{"compound": "Co(tmeda)Cl2 adsorbed on Co/Si-terminated CoSi2(110)", "system": "tmeda: tetramethylethylenediamine", "method": "rev-vdW-DF2", "remark": "some starts fell apart, so it may be short-lived", "minimum adsorbate–surface Co–Si distance [Å]": 2.28, "minimum adsorbate–surface Cl–Co distance [Å]": 2.36, "Co–N bond length in the adsorbate [Å]": 2.26, "C–N bond length in the adsorbate [Å]": 1.48, "C-C bond length of the adsorbed species [Å]": 1.52, "Co–Cl bond length in the adsorbate [Å]": 2.26}